{"compound": "RuVNb", "space_group": "Cm", "method": "HSE06", "density of states within about 0.4 eV of the Fermi level [states/eV per atom]": 0.604, "highest zone-centre vibration of the computed cell [cm⁻¹]": 338.5}
{"compound": "TiCu", "space_group": "Cmmm", "method": "LDA", "density of states within about 0.4 eV of the Fermi level [states/eV per atom]": 1.077}
{"compound": "Mn₄Ce₄SiGe₃", "space_group": "I4mm", "method": "HSE06", "density of states within about 0.4 eV of the Fermi level [states/eV per atom]": 0.725, "energy of mixing from CeMnSi and CeMnGe in the P4/nmm structure [meV/atom]": 1.099}
{"compound": "PdIn2", "space_group": "I4/mcm", "method": "WC", "density of states within about 0.4 eV of the Fermi level [states/eV per atom]": 0.391}
{"compound": "Pd₃NiRu₄P₄", "space_group": "P4̄3m", "method": "HSE06", "remark": "doubtful", "density of states within about 0.4 eV of the Fermi level [states/eV per atom]": 0.384}
{"compound": "Ru₂ZnCa₂", "space_group": "C2/m", "method": "r2SCAN", "density of states within about 0.4 eV of the Fermi level [states/eV per atom]": 0.418, "highest zone-centre vibration of the computed cell [cm⁻¹]": 278.4}
{"compound": "MoW₂Ta", "space_group": "Immm", "method": "HSEsol", "density of states within about 0.4 eV of the Fermi level [states/eV per atom]": 0.339}
{"compound": "Sn₄Hg₂Se₅Te", "space_group": "P3m1", "method": "rev-vdW-DF2", "density of states within about 0.4 eV of the Fermi level [states/eV per atom]": 0.377}
{"compound": "YLaSeS", "space_group": "Cm", "method": "optB86b-vdW", "density of states within about 0.4 eV of the Fermi level [states/eV per atom]": 0.489}
{"compound": "In₅AlNi₂Co₄", "space_group": "I4/mmm", "method": "r2SCAN", "density of states within about 0.4 eV of the Fermi level [states/eV per atom]": 0.588, "highest zone-centre vibration of the computed cell [cm⁻¹]": 287.9}
{"compound": "BaCaMo4O8", "space_group": "Amm2", "method": "r²SCAN+D3(BJ)", "density of states within about 0.4 eV of the Fermi level [states/eV per atom]": 0.298, "energy of mixing from CaMo2O4 and BaMo2O4 in the Cmcm structure [meV/atom]": 2.107}
{"compound": "Pt₂FeTi", "space_group": "Fmmm", "method": "r²SCAN+rVV10", "density of states within about 0.4 eV of the Fermi level [states/eV per atom]": 0.522, "spin polarisation near the Fermi level [%]": -29.39, "largest spin moment on one atom [μB]": 3.029}
{"compound": "HfPdSi", "space_group": "P-6m2", "method": "PBEsol", "density of states within about 0.4 eV of the Fermi level [states/eV per atom]": 0.389, "shear modulus (Hill average) [GPa]": 82.16, "Young's modulus (Hill average) [GPa]": 213.4, "elastic constant C11 [GPa]": 319.8, "elastic constant C12 [GPa]": 150.4, "elastic constant C13 [GPa]": 121.1}
{"compound": "Si₃C", "space_group": "P3m1", "system": "under 6 GPa", "method": "r2SCAN", "density of states within about 0.4 eV of the Fermi level [states/eV per atom]": 0.186}
{"compound": "AuRh₄", "space_group": "I4/m", "method": "LAK", "density of states within about 0.4 eV of the Fermi level [states/eV per atom]": 1.402}
{"compound": "WO2", "space_group": "Fm-3m", "method": "optB88-vdW", "density of states within about 0.4 eV of the Fermi level [states/eV per atom]": 1.308}
{"compound": "Rh₂SrGeAs", "space_group": "Fmm2", "method": "LDA", "density of states within about 0.4 eV of the Fermi level [states/eV per atom]": 0.591}
{"compound": "silicon sesquitelluride", "space_group": "P3̄1m", "method": "rVV10", "density of states within about 0.4 eV of the Fermi level [states/eV per atom]": 0.341, "shear modulus (Hill average) [GPa]": 12.72, "Young's modulus (Hill average) [GPa]": 33.66, "elastic constant C11 [GPa]": 72.01, "elastic constant C12 [GPa]": 29.41, "elastic constant C13 [GPa]": 16.83}
{"compound": "La2Sc", "space_group": "Cmcm", "method": "rev-vdW-DF2", "density of states within about 0.4 eV of the Fermi level [states/eV per atom]": 1.653}
{"compound": "ordered NbS₁.₂₅Se₀.₇₅", "space_group": "P3m1", "method": "rVV10", "density of states within about 0.4 eV of the Fermi level [states/eV per atom]": 0.743, "shear modulus (Hill average) [GPa]": 18.32, "Young's modulus (Hill average) [GPa]": 48.84, "elastic constant C11 [GPa]": 150.3, "elastic constant C12 [GPa]": 55.90, "elastic constant C13 [GPa]": 14.69}
{"compound": "Zr₂HfCa₃Sb₆", "space_group": "Cm", "method": "HSE06", "density of states within about 0.4 eV of the Fermi level [states/eV per atom]": 0.219, "energy of mixing from CaZrSb2 and CaHfSb2 in the R3m structure [meV/atom]": 0.185}
{"compound": "Ti5HfN6", "space_group": "P-3m1", "method": "HSE06", "density of states within about 0.4 eV of the Fermi level [states/eV per atom]": 0.321}
{"compound": "CuO", "space_group": "P42/mmc", "method": "MS1", "density of states within about 0.4 eV of the Fermi level [states/eV per atom]": 0.564}
{"compound": "ordered PdAl₁.₇₅In₀.₂₅", "space_group": "P4̄3m", "method": "PBEsol", "density of states within about 0.4 eV of the Fermi level [states/eV per atom]": 0.399, "highest zone-centre vibration of the computed cell [cm⁻¹]": 305.6, "energy of mixing from PdAl2 and PdIn2 in the Fm-3m structure [meV/atom]": 19.89}